AlGa₂Sb₃ (space group I4̄m2, tetragonal) was studied in PET-OMAD-S+D3(BJ) (machine-learned potential), where its volume equals 28 A^3/atom.